## PdO2 in Pnnm
HSE results
calculated electronic band gap: 2.12 eV

## LaCdAsO in R-3m, rhombohedral
HSE results
calculated electronic band gap: 1.64 eV

## NaV2O4F in Pmmn
HSE results
calculated electronic band gap: 3.96 eV

## TlAg₁₆Al₇B₈Se₃₂ in P-4, tetragonal
HSEsol results
calculated electronic band gap: 1.95 eV

## AgCuGaBS4 in I-4
DD-RSH-CAM with spin-orbit coupling results
calculated electronic band gap: 3.25 eV

## CuSbSe in Pnma, orthorhombic
r²SCAN results
calculated electronic band gap: 0.00 eV

## Bi₂Cd₃I₁₂ in P-31m, trigonal
HSE results
calculated electronic band gap: 3.17 eV

## STAS (Sr₃Al₃TaSi₂O₁₄)
HSE results
calculated electronic band gap: 6.45 eV

## CaSn₂S₃ in P-3m1, trigonal
r2SCAN+rVV10 results
calculated electronic band gap: 0.63 eV

## Ga(SO₄)F in C2/c, monoclinic
HSE results
calculated electronic band gap: 6.65 eV

## potassium metasilicate in Cmcm, orthorhombic
HSE results
calculated electronic band gap: 5.57 eV

## GaAlGe₂TeSe in R3m, rhombohedral
HSE results
calculated electronic band gap: 1.29 eV